Computed values

We ran r2SCAN on NaBaZrF7 [Pnma] and found that its distance to the next valence band is 0.00 eV.
When monoclinic BiTlCl4 [C2/c, monoclinic] is calculated with r2SCAN+rVV10, the distance to the next valence band is 0.21 eV.
We ran r2SCAN+rVV10 on monoclinic Ga2TeSeS [Cc, monoclinic] and found that its distance to the next valence band is 0.93 eV.
When tetragonal CrLi3O4Cl [P4/nmm, tetragonal] is calculated with r2SCAN, the distance to the next valence band is 0.00 eV.
When monoclinic ThSrNa2O4 [P2/m, monoclinic] is calculated with r2SCAN, the distance to the next valence band is 0.32 eV.
When rhombohedral Na6TeO6 (sodium orthotellurate) [R-3, rhombohedral] is calculated with r2SCAN, the distance to the next valence band is 0.00 eV.
We ran r2SCAN+rVV10 on triclinic C10H15Cl2N3Zn [P-1, triclinic] and found that its distance to the next valence band is 0.00 eV.
When monoclinic C3H10NO5P [P21/c, monoclinic] is calculated with r2SCAN+rVV10, the distance to the next valence band is 0.00 eV.
When tetragonal CsBCl4 [P42/nmc, tetragonal] is calculated with r2SCAN+rVV10, the distance to the next valence band is 0.00 eV.
When rhombohedral BaSiH6 [R-3m, rhombohedral] is calculated with r2SCAN, the distance to the next valence band is 0.30 eV.
We ran r2SCAN on rhombohedral Mn3La11C18 [R-3, rhombohedral] and found that its distance to the next valence band is 0.00 eV.
When monoclinic C7H14O6 [C2, monoclinic] is calculated with r2SCAN+rVV10, the distance to the next valence band is 0.04 eV.
We ran r2SCAN on monoclinic SrGe2O5 [C2/c, monoclinic] and found that its distance to the next valence band is 0.12 eV.
When monoclinic SbBO3 [P21/c, monoclinic] is calculated with r2SCAN+rVV10, the distance to the next valence band is 0.49 eV.
We ran r2SCAN+rVV10 on trigonal ZrInNaBr6 [P-31c, trigonal] and found that its distance to the next valence band is 0.50 eV.
When C8H19AlCl2N2 [P21] is calculated with r2SCAN+rVV10, the distance to the next valence band is 0.00 eV.
We ran r2SCAN on Rb2MgSnF6 [Fm-3m] and found that its distance to the next valence band is 2.81 eV.
When Ba2ZrTiS6 [R-3m] is calculated with r2SCAN, the distance to the next valence band is 0.09 eV.
When orthorhombic Ca2LiBr5 [Cmcm, orthorhombic] is calculated with r2SCAN+rVV10, the distance to the next valence band is 0.18 eV.
We ran r2SCAN on orthorhombic Dy3NSe3 [Pnma, orthorhombic] and found that its distance to the next valence band is 0.00 eV.
We ran r2SCAN on T2-Al2MgC2 and found that its distance to the next valence band is 0.17 eV.
When Cs3Rb(TeO3)2 [P-3m1] is calculated with r2SCAN+rVV10, the distance to the next valence band is 0.00 eV.
We ran r2SCAN on La(OH)S [P21/m] and found that its distance to the next valence band is 0.11 eV.
We ran r2SCAN+rVV10 on triclinic C24H28B2CaN16O2 [P-1, triclinic] and found that its distance to the next valence band is 0.04 eV.
We ran r2SCAN+rVV10 on hexagonal ZnRb6S4 [P63mc, hexagonal] and found that its distance to the next valence band is 0.00 eV.
We ran r2SCAN+rVV10 on rhombohedral BiNa2CsCl6 [R3, rhombohedral] and found that its distance to the next valence band is 0.39 eV.
When orthorhombic TaKB2O6 [Pmn21, orthorhombic] is calculated with r2SCAN, the distance to the next valence band is 0.00 eV.
We ran r2SCAN on K2Te2O5 [P21/c] and found that its distance to the next valence band is 0.00 eV.
We ran r2SCAN on monoclinic ZnGeAsP [Cc, monoclinic] and found that its distance to the next valence band is 0.05 eV.
When C12H14N2O [P21] is calculated with r2SCAN+rVV10, the distance to the next valence band is 0.13 eV.
We ran r2SCAN on cubic Ba2NdNbO6 (barium neodymium niobate) [Fm-3m, cubic] and found that its distance to the next valence band is 0.00 eV.
When orthorhombic Na4KI5 [Immm, orthorhombic] is calculated with r2SCAN+rVV10, the distance to the next valence band is 0.00 eV.